Simulation summary

## Ga4ZnAg3Ca2 (P-4m2)
r²SCAN results
3d-projected local density of states at the Fermi level per eV per calcium atom: 0.42
4d-projected local density of states at the Fermi level per eV per silver atom: 0.075
3d-projected local density of states at the Fermi level per eV per zinc atom: 0.015
4s-projected local density of states at the Fermi level per eV per gallium atom: 0.054
4p-projected local density of states at the Fermi level per eV per gallium atom: 0.61

## MnCoCuTe3 (P21/m)
r2SCAN+rVV10 results
3d-projected local density of states at the Fermi level per eV per copper atom: 0.18
3d-projected local density of states at the Fermi level per eV per cobalt atom: 0.42
3d-projected local density of states at the Fermi level per eV per manganese atom: 0.17
5s-projected local density of states at the Fermi level per eV per tellurium atom: 0.004
5p-projected local density of states at the Fermi level per eV per tellurium atom: 0.31

## Ti2IrAu2 (Cmmm)
r²SCAN results
3d-projected local density of states at the Fermi level per eV per titanium atom: 1.11
5d-projected local density of states at the Fermi level per eV per iridium atom: 0.24
5d-projected local density of states at the Fermi level per eV per gold atom: 0.11

## CaBi2O5 (Cmcm)
r²SCAN results
3d-projected local density of states at the Fermi level per eV per calcium atom: 0.037
6s-projected local density of states at the Fermi level per eV per bismuth atom: 0.26
6p-projected local density of states at the Fermi level per eV per bismuth atom: 0.042
2p-projected local density of states at the Fermi level per eV per oxygen atom: 0.27